1. half-Heusler ScRhTe(100), top layer a half layer of Rh, then ScTe, from the bulk band edges: HSE06 hybrid DFT ionization potential 3.77 eV
2. Sm2O2Se(01-11) (space group P-3m1, #164), top layer O, then Sm, from the bulk band edges: r2SCAN meta-GGA (remark: 4f levels left out) ionization potential 5.10 eV
3. ScInW2O8(10-12) (space group P-3m1, #164), top layer a half layer of O, then O, from the bulk band edges: HSE06 hybrid DFT ionization potential 7.36 eV
4. zinc ultraphosphate(01-1) (space group P-1, #2), top layer O (out of 3 O), then 2 O (out of 3 O) and O, from the bulk band edges: r2SCAN meta-GGA ionization potential 9.43 eV
5. BeZnSi2As4(101) (space group I-4, #82), top layer a half layer of As, then Be, from the bulk band edges: HSE06 hybrid DFT ionization potential 5.51 eV
6. Ba2CuF6(311) (space group Cmce, #64), top layer F, then 2 F, from the bulk band edges: HSE06 hybrid DFT ionization potential 7.78 eV
7. Sr(H2PO2)2 (space group C2/c), (100) surface, ending in 2 H over P, from the bulk band edges: HSE06 hybrid DFT ionization potential 6.90 eV
8. ZnInON (space group Pmc21), (110) surface, ending in ZnInON over ZnInON, from the bulk band edges: HSE06 hybrid DFT ionization potential 6.15 eV
9. SrYAgSe3(011) (space group Cmcm, #63), top layer Ag, then Se, from the bulk band edges: r2SCAN+rVV10 ionization potential 5.51 eV
10. SrP7(001) (space group P21/c, #14), top layer P, then Sr, from the bulk band edges: r2SCAN meta-GGA ionization potential 4.52 eV
11. potassium hexabromoselenate(IV) (space group P4/mnc, #128), (100)-oriented surface, top layer a half layer of Br, then a half layer of Br and K2SeBr2, from the bulk band edges: HSE06 hybrid DFT ionization potential 7.08 eV
12. Ba4TiAs4(100) (space group P-43n, #218), top layer 4 Ba (out of Ba4As2), then 2 Ba, 2 As, 4 As and 3 Ti, from the bulk band edges: HSE06 hybrid DFT ionization potential 2.82 eV
13. Ga4SbAs3 (space group P-43m), (210) surface, ending in half a plane of Ga over SbAs, from the bulk band edges: HSE06 hybrid DFT ionization potential 4.82 eV
14. BaCrF4(001) (space group I4/mcm, #140), top layer a half layer of Cr, then 2 F, from the bulk band edges: HSE06 hybrid DFT ionization potential 6.44 eV
15. BCTSe(100) (space group Ama2, #40), top layer a half layer of Ba, then Se, from the bulk band edges: r2SCAN+rVV10 ionization potential 3.74 eV
16. ordered Zr0.75Ti0.25O2(001) (space group I-42m, #121), top layer 2 O, then 2 Zr, from the bulk band edges: HSE06 hybrid DFT ionization potential 8.71 eV
17. baryte (barium sulphate), (210)-oriented surface, top layer O, then O and BaSO2, from the bulk band edges: HSE06 hybrid DFT ionization potential 8.58 eV
18. BaSrVF6(10-10) (space group P-31c, #163), top layer Sr (out of SrVF2), then 2 F, VF2 (out of SrVF2) and 2 F, from the bulk band edges: r2SCAN+U ionization potential 2.20 eV
19. Ba2GeAs2(001) (space group P21/c, #14), top layer Ge, then Ba, from the bulk band edges: r2SCAN+rVV10 ionization potential 3.23 eV
20. Ag2FeSiS4 (space group Pc), (011) surface, ending in half a plane of Ag over S, from the bulk band edges: r2SCAN meta-GGA ionization potential 5.49 eV
21. SrAs2O6 (space group P-31m), (11-20) surface, ending in 2 O over O, from the bulk band edges: r2SCAN meta-GGA ionization potential 8.02 eV
22. olivine Mn2GeS4(110), top layer 2 S, then GeS2, from the bulk band edges: HSE06 hybrid DFT ionization potential 6.13 eV
23. GaCrTeO6(101) (space group P42nm, #102), top layer O, then Ga, from the bulk band edges: HSE06 hybrid DFT ionization potential 7.89 eV
24. La3YO6(111) (space group Ia-3, #206), top layer 3 O, then 3 O and 3 O, from the bulk band edges: r2SCAN meta-GGA ionization potential 5.26 eV